{"formula": "cubic SrTiO3", "sg": "Pm-3m", "case": "Co on Sr's site", "xc": "r2SCAN", "distance from the Co atom to its nearest neighbour, O (charge +3) [Å]": 1.77, "displacement of the Co atom from the lattice site (charge +3) [Å]": 1.18, "distance from the Co atom to its nearest neighbour, O (charge 0) [Å]": 2.05, "displacement of the Co atom from the lattice site (charge 0) [Å]": 0.97, "distance from the Co atom to its nearest neighbour, O (charge -1) [Å]": 2.06, "displacement of the Co atom from the lattice site (charge -1) [Å]": 1.05}
{"formula": "t-HfO2", "case": "Co interstitial (Co_i)", "xc": "r2SCAN", "remark": "this charge state isn't settled", "distance from the Co atom to its nearest neighbour, O (charge +7) [Å]": 1.74, "distance from the Co atom to its nearest neighbour, O (charge +6) [Å]": 1.78, "distance from the Co atom to its nearest neighbour, O (charge +5) [Å]": 1.84, "distance from the Co atom to its nearest neighbour, O (charge +3) [Å]": 1.88, "distance from the Co atom to its nearest neighbour, O (charge +2) [Å]": 1.98, "distance from the Co atom to its nearest neighbour, O (charge 0) [Å]": 2.02}
{"formula": "B-Ta2O5", "sg": "No. 15", "case": "Co interstitial (Co_i)", "xc": "r2SCAN", "remark": "this charge state isn't settled", "distance from the Co atom to its nearest neighbour, O (charge +5) [Å]": 1.78, "distance from the Co atom to its nearest neighbour, O (charge +4) [Å]": 1.81, "distance from the Co atom to its nearest neighbour, O (charge +3) [Å]": 1.88, "distance from the Co atom to its nearest neighbour, O (charge +2) [Å]": 1.97, "distance from the Co atom to its nearest neighbour, O (charge +1) [Å]": 1.99, "distance from the Co atom to its nearest neighbour, O (charge -1) [Å]": 1.81}